a-HfO2 slab with 6.7 surface OH per nm², reaction O-H* + HfCpCl3 → O-HfCl3* + CpH (HfCpCl3 = trichloro(cyclopentadienyl)hafnium) at a full inhibitor layer of acetic acid (bound by AcOH + OH* → C2H3O2* + H2O; 6.7 per nm²), less one molecule per cell,, 1.19 nm² cell, gas at 10 Pa
functional: transition-state theory on ωB97M-V//r²SCAN+rVV10
remark: not checked against measurements; a lower path may exist; a surface atom is drawn up, over an unknown barrier; an unconfirmed saddle; one patch of a glass that a learned potential made; the top may be a constrained point on the way into the layer; with estimated vibrations
activation energy of the reaction from the adsorbed state, from the local Arrhenius slope at 250 °C: 2.19 eV
log10[k(250 °C)/s⁻¹] for the adsorbed precursor state reacting: -8.0
base-10 logarithm of the reverse rate coefficient in s⁻¹ at 250 °C: 0.1
log10 of the reaction probability at 250 °C: -13.8